Calculated properties

Ba8Bi4O17 [I4mm] / r2SCAN / O 2p electron count per atom (filled states): 5.2 / mean energy of the filled oxygen 2p states measured from the valence band edge: -2.35 eV